DFT results

formula, space group, system, method, lowest zone-center optical phonon frequency (negative if imaginary) [cm-1]
IrCu8, I4/mmm, +0.75% uniaxial strain along [110], GGA-PBEsol, 125.9